- wurtzite-structure ZnO containing 8.33 at.% lithium and 8.33 at.% yttrium relative to total cations, zero external stress, single Zn$_{40}$Li$_4$Y$_4$O$_{48}$ SQS cell, concerted ferroelectric switching via layered hexagonal geometry: r2SCAN+rVV10 (remark: not checked against measurements) switching barrier E$_b$ 62.7 meV per formula unit, energy of the switched state relative to the initial state, with the dopant sites unchanged -4.4 meV per formula unit, P$_s$ along c (ΔP/2) 74.1 μC/cm²
- polar o-ZrO$_2$ with 6.25% of the cations replaced by Lu and 1.56% of the O sites left vacant as compensation, film orientation (001), biaxial strain +2%, one Zr$_{30}$Lu$_2$O$_{63}$ SQS, switching path: uniform, via Pbcm, oxygen through the cation planes: DFT (PBEsol) (remark: not checked against measurements) switching barrier E$_b$ 144.2 meV per formula unit, energy of the switched state relative to the initial state, with the dopant sites unchanged 2.4 meV per formula unit, P$_s$ along c (ΔP/2) 68.5 μC/cm²
- polar o-HfO$_2$ with 6.25% of the cations replaced by Y and 1.56% of the O sites left vacant as compensation, ε = +1% (biaxial), (001) film, Hf$_{30}$Y$_2$O$_{63}$ SQS supercell, uniform P reversal, spacer and polar layers trading places: DFT (r2SCAN) (remark: not checked against measurements) switching barrier E$_b$ 27.0 meV per formula unit, energy of the switched state relative to the initial state, with the dopant sites unchanged 12.8 meV per formula unit, P$_s$ along c (ΔP/2) 43.4 μC/cm²
- wurtzite Al0.75Sc0.25N with Zn on 2.08% of the cation sites and Zr on 2.08% of the cation sites, stress-free, one quasi-random Al34Sc12ZrZnN48 cell, lowest unconstrained path found for polarization reversal in 48 formula units: DFT (r2SCAN) (remark: not checked against measurements) switching barrier E$_b$ 70.7 meV per formula unit
- polar o-Hf$_{0.25}$Zr$_{0.75}$O$_2$ with 6.25% of the cations replaced by Y and 1.56% of the O sites left vacant as compensation, mechanically free, single SQS configuration Zr$_{23}$Hf$_7$Y$_2$O$_{63}$, uniform polarization flip, spacer layers turn polar and polar layers turn into spacers: DFT-LDA (remark: not checked against measurements) switching barrier E$_b$ 34.1 meV per formula unit, energy of the switched state relative to the initial state, with the dopant sites unchanged 17.2 meV per formula unit, P$_s$ along c (ΔP/2) 50.6 μC/cm²
- polar o-Hf$_{0.5}$Zr$_{0.5}$O$_2$ with 3.12% of the cations replaced by Ba and 1.56% of the O sites left vacant as compensation, (111) film, -1% biaxial strain, one Zr$_{16}$Hf$_{15}$BaO$_{63}$ SQS, lowest-barrier unconstrained switching path found, 32 f.u.: HSE06 on r2SCAN+rVV10 geometries (remark: not checked against measurements) switching barrier E$_b$ 37.7 meV per formula unit
- wurtzite-structure GaN containing 25 at.% magnesium and 8.33 at.% tungsten relative to total cations, zero external stress, single Ga$_{32}$Mg$_{12}$W$_4$N$_{48}$ SQS cell, concerted ferroelectric switching via layered hexagonal geometry: HSE06 on r2SCAN+rVV10 geometries (remark: not checked against measurements) switching barrier E$_b$ 267.6 meV per formula unit
- wurtzite-structure GaN containing 16.7 at.% zinc and 16.7 at.% hafnium relative to total cations, (0001) film, 0% biaxial strain, one Ga$_{32}$Zn$_8$Hf$_8$N$_{48}$ SQS, lowest-barrier unconstrained switching path found, 48 f.u.: DFT (r2SCAN) (remark: not checked against measurements) switching barrier E$_b$ 91.0 meV per formula unit
- polar orthorhombic (Pca21) Hf0.25Zr0.75O2 with Mg on 6.25% of the cation sites and compensating vacancies on 3.12% of the O sites, stress-free, one quasi-random Zr23Hf7Mg2O62 cell, lowest unconstrained path found for polarization reversal in 32 formula units: DFT (r2SCAN) (remark: not checked against measurements) switching barrier E$_b$ 20.3 meV per formula unit
- polar orthorhombic Pca2_1 phase of ZrO$_2$ with 12.5% of its cations replaced by Al plane by plane in adjacent planes normal to its a axis and 3.12% of its O sites vacant for charge compensation, polar–spacer layer exchange pathway, uniform ferroelectric switching in a Zr$_{28}$Al$_4$O$_{62}$ supercell at zero stress: r2SCAN+rVV10 (remark: not checked against measurements; the polar phase is strongly distorted) switching barrier E$_b$ 45.1 meV per formula unit, energy of the switched state relative to the initial state, with the dopant sites unchanged 41.2 meV per formula unit, P$_s$ along c (ΔP/2) 35.3 μC/cm²
- polar orthorhombic (Pca21) Hf0.25Zr0.75O2 with Y on 12.5% of the cation sites and compensating vacancies on 3.12% of the O sites, stress-free, one quasi-random Zr21Hf7Y4O62 cell, lowest unconstrained path found for polarization reversal in 32 formula units: r2SCAN+rVV10 (remark: not checked against measurements; a more distorted form of the stress-free polar phase is lower) switching barrier E$_b$ 9.5 meV per formula unit
- Pca2₁ ZrO$_2$, (011) film at +1% in-plane biaxial strain, single-domain switching, polar and nonpolar (spacer) layers trading places: DFT-LDA (remark: not checked against measurements) switching barrier E$_b$ 45.0 meV per formula unit, P$_s$ along c (ΔP/2) 54.4 μC/cm²
- polar o-HfO$_2$ with 12.5% of the cations replaced by Gd and 3.12% of the O sites left vacant as compensation, film orientation (111), biaxial strain +2%, one Hf$_{28}$Gd$_4$O$_{62}$ SQS, switching path: uniform, via Pbcm, oxygen through the cation planes: DFT (PBEsol) (remark: not checked against measurements) switching barrier E$_b$ 185.6 meV per formula unit, energy of the switched state relative to the initial state, with the dopant sites unchanged 21.4 meV per formula unit, P$_s$ along c (ΔP/2) 72.3 μC/cm²
- polar orthorhombic (Pca21) Hf0.5Zr0.5O2 with Sc on 12.5% of the cation sites and compensating vacancies on 3.12% of the O sites, (001) film at +2% biaxial strain, one quasi-random Hf14Zr14Sc4O62 cell, uniform polarization reversal with oxygen crossing the cation planes, through Pbcm: DFT-LDA (remark: not checked against measurements) switching barrier E$_b$ 172.4 meV per formula unit, energy of the switched state relative to the initial state, with the dopant sites unchanged 13.4 meV per formula unit, P$_s$ along c (ΔP/2) 72.6 μC/cm²
- Pca2₁ HfO$_2$ with 6.25% Sn on the cation sites, film orientation (001), biaxial strain -2%, one Hf$_{30}$Sn$_2$O$_{64}$ SQS, switching path: uniform, via Pbcm, oxygen through the cation planes: DFT (PBEsol) (remark: not checked against measurements) switching barrier E$_b$ 143.1 meV per formula unit, energy of the switched state relative to the initial state, with the dopant sites unchanged 0.2 meV per formula unit, P$_s$ along c (ΔP/2) 67.8 μC/cm²
- polar o-Hf$_{0.25}$Zr$_{0.75}$O$_2$ with 6.25% of the cations replaced by Sc and 1.56% of the O sites left vacant as compensation, mechanically free, single SQS configuration Zr$_{23}$Hf$_7$Sc$_2$O$_{63}$, uniform polarization flip, spacer layers turn polar and polar layers turn into spacers: DFT (PBEsol) (remark: not checked against measurements) switching barrier E$_b$ 40.4 meV per formula unit, energy of the switched state relative to the initial state, with the dopant sites unchanged 13.4 meV per formula unit, P$_s$ along c (ΔP/2) 50.2 μC/cm²
- polar o-Hf$_{0.25}$Zr$_{0.75}$O$_2$ with 3.12% of the cations replaced by Ca and 1.56% of the O sites left vacant as compensation, mechanically free, single SQS configuration Zr$_{24}$Hf$_7$CaO$_{63}$, uniform polarization flip, spacer layers turn polar and polar layers turn into spacers: DFT (PBEsol) (remark: not checked against measurements) switching barrier E$_b$ 45.4 meV per formula unit, energy of the switched state relative to the initial state, with the dopant sites unchanged 17.4 meV per formula unit, P$_s$ along c (ΔP/2) 49.8 μC/cm²
- polar orthorhombic (Pca21) Hf0.5Zr0.5O2 with uncompensated vacancies on 1.56% of the O sites, (111) film at -2% biaxial strain, one quasi-random Hf16Zr16O63 cell, lowest unconstrained path found for polarization reversal in 32 formula units: HSE06 on r2SCAN+rVV10 geometries (remark: not checked against measurements; a path that begins at a vacancy wasn't tried) switching barrier E$_b$ 30.8 meV per formula unit
- Pca2₁ HfO$_2$:N (3.12% anion-site substitution, 1.56% of O sites vacant for charge compensation), (001) film at 0% biaxial strain, Hf32O61N2 cell, lowest unconstrained path found for polarization reversal in 32 formula units: DFT-LDA (remark: not checked against measurements; the path passes a structure below both polar states) switching barrier E$_b$ 41.8 meV per formula unit
- polar o-HfO$_2$ with 6.25% of the cations replaced by Sc and 1.56% of the O sites left vacant as compensation, film orientation (001), biaxial strain -1%, one Hf$_{30}$Sc$_2$O$_{63}$ SQS, switching path: uniform, via Pbcm, oxygen through the cation planes: HSE06 on r2SCAN+rVV10 geometries (remark: not checked against measurements) switching barrier E$_b$ 185.9 meV per formula unit
- cation-codoped polar orthorhombic ZrO$_2$ containing Y (6.25% of cation sites) and V (6.25% of cation sites), stress-free, one Zr$_{28}$Y$_2$V$_2$O$_{64}$ SQS, homogeneous ferroelectric reversal, oxygen shifting across the cation planes via the Pbcm phase: HSE06 on r2SCAN+rVV10 geometries (remark: not checked against measurements) switching barrier E$_b$ 150.6 meV per formula unit
- polar orthorhombic (Pca21) Hf0.5Zr0.5O2 with Tb on 6.25% of the cation sites and compensating vacancies on 1.56% of the O sites, stress-free, one quasi-random Hf15Zr15Tb2O63 cell, lowest unconstrained path found for polarization reversal in 32 formula units: DFT (PBEsol) (remark: not checked against measurements) switching barrier E$_b$ 39.1 meV per formula unit
- polar o-HfO$_2$ with 6.25% of the cations replaced by Ca and 3.12% of the O sites left vacant as compensation, ε = 0% (biaxial), (001) film, Hf$_{30}$Ca$_2$O$_{62}$ SQS supercell, uniform P reversal, spacer and polar layers trading places: DFT (PBEsol) (remark: not checked against measurements) switching barrier E$_b$ 67.8 meV per formula unit, energy of the switched state relative to the initial state, with the dopant sites unchanged 44.5 meV per formula unit, P$_s$ along c (ΔP/2) 47.3 μC/cm²
- wurtzite-structure GaN containing 8.33 at.% lithium and 16.7 at.% titanium relative to total cations, zero external stress, single Ga$_{36}$Ti$_8$Li$_4$N$_{48}$ SQS cell, concerted ferroelectric switching via layered hexagonal geometry: DFT (r2SCAN) (remark: not checked against measurements) switching barrier E$_b$ 295.0 meV per formula unit, energy of the switched state relative to the initial state, with the dopant sites unchanged -2.5 meV per formula unit, P$_s$ along c (ΔP/2) 130.8 μC/cm²